Calculated properties

| Crystal | Symmetry | System | Method | Theoretical electronic band gap [eV] | experimental value |
|---|---|---|---|---|---|
| Br2Cs4F3Rb | P4/mmm, #123 | - | r2SCAN | 4.7 | - |
| BiCK2O7P | P21/m, #11 | +3% strain applied along the [100] axis | HSE06@PBE | 5.4 | - |
| tetragonal perovskite barium metatitanate | - | - | GW (G0W0 from PBE) | 3.3 | band gap = 3.3 eV (perovskite, approximate) |
| tin bismuth tantalum oxide Sn2BiTaO6 | R-3, #148 | - | PBEsol | 1.9 | - |
| YScTaNbO8 | P2 | -3.6% uniaxial strain along [001] | LAK | 4.2 | - |
| wurtzite GeSi | P63mc, #186 | - | HSE06 | 1.0 | Si0.5Ge0.5 (alloy, amorphous): optical gap = 1.45 eV (film, hydrogenated a-Si,Ge:H, about 50 at.% Ge, glow discharge, Tauc plot) |
| HfSiC2 | P3m1 | P3m1 order with 12% unlike pairs | PBE | 0.7 | - |
| ScInAlN3 | P3m1 | -1% biaxial strain in the (0001) plane | r²SCANh | 2.8 | - |
| Ge3Si3N8 | Pm | +2% biaxial strain in the (100) plane | optB88-vdW | 2.7 | - |
| MoPt intermetallic | P-6m2, #187 | - | WC | 0.0 | - |
| PtS2Se2Zr | P3m1, #156 | - | HSE06@PBE | 1.0 | - |
| hexagonal cadmium(II) selenide | - | +2.4% isotropic strain within the (0001) plane | HSE06 | 1.1 | unstrained CdSe (P63mc): band gap = 1.7 eV (300 K) |
| N8Si3Zr3 | R-3m, #166 | same cell size and shape as Zr3Ge3N8 | PBEsol | 1.0 | - |
| hafnium platinum sulfide HfPtS4 | P2/m, #10 | -4.5% strain applied along the [001] axis | HSE06@PBE | 1.1 | - |
| Cd5HgSe3Te3 | Cm, #8 | - | PBEsol0 | 1.3 | - |
| lanthanum yttrium manganese oxide LaYMn2O6 | P-3m1, #164 | - | PBE+U | 0.0 | - |
| normal spinel magnesium orthostannate | - | pressurized to 2.5 GPa | HSE03 | 3.5 | - |
| barium strontium zirconium oxide BaSrZr2O6 | P4/mmm, #123 | +1.5% biaxial (001) strain at constant perpendicular cell length | r2SCAN | 3.7 | - |
| Zr2PtNiSn2 intermetallic | R3m, #160 | +3% strain applied along the [1-100] axis | GW (G0W0 from PBE) | 0.9 | - |
| thallium monoiodide (TlI) | F-43m, #216 | - | r2SCAN | 2.9 | TlI (Cmcm): band gap = 2.79 eV |
| NaSr2LaTi4O12 | P-42m | -1.6% biaxial strain in the (001) plane | HSE03 | 3.1 | - |
| Sr2BiNbO6 | P4/mmm | - | AM05 | 0.0 | - |
| moly disulfide (MoS2) | - | freestanding sheet, +0.5% uniaxial strain along the shortest lattice vector | LDA | 1.8 | - |
| Ge2Si2Ti3Zr | Pm, #6 | -1.5% biaxial (001) strain at constant perpendicular cell length | revPBE | 0.0 | - |